Within SOGGA, the (110) surface of MnP-type PdGe (Pnma) (6.1 Å film) (remark: doubtful: it includes the strain energy of another functional's geometry) is found to have a surface energy of 1.46 J/m2.

Within r²SCAN, the (001) surface plane of Ni7 Pt5 (No. 12) (11.0 Å slab) (remark: doubtful) is found to have a surface energy of 2.37 J/m2.

The (110) surface plane of Ag3 Ti4 (No. 139) (6.1 Å slab) was studied in r2SCAN+rVV10, where its surface energy equals 2.12 J/m2.

The (10-11) surface plane of Hf3 N2 (No. 167) (6.8 Å slab) was studied in SevenNet-l3i5 (machine-learned potential), where its surface energy equals 1.38 J/m2.

Within r²SCAN, the (11-20) surface plane of La1 Si1 Zn1 (No. 187) (10.4 Å slab) is found to have a surface energy of 1.35 J/m2.

Within EAM (force field), the (100) surface plane of CuAl2-type Ta2Ni (No. 140) (6.2 Å slab) is found to have a surface energy of 2.49 J/m2.

Within PET-OMat-S (machine-learned potential), the (101) surface plane of Hf4 Ni1 Si1 (No. 124) (6.0 Å slab) is found to have a surface energy of 1.85 J/m2.

Within GAM, the (100) surface of Pb5S3SeTe (Imm2) (8.5 Å film) (remark: doubtful: it includes the strain energy of another functional's geometry) is found to have a surface energy of 0.12 J/m2.